DFT results

## AgGaP2Se6 (P-31c, no. 163)
r²SCAN+rVV10 results
energy release (−ΔE) on reactive uptake of O2: 6.12 eV per molecule
gravimetric O2 uptake in the first step: 11.5 %

## K2URuO6 (Fm-3m, no. 225)
r2SCAN results
largest site-resolved magnetic moment: 1.07 μB
saturation magnetization: 0.00 T
absolute value of the spin polarization at E_F: 0.0 %
ferromagnetic stabilization energy relative to the lowest competing magnetic order: -40.1 meV per magnetic atom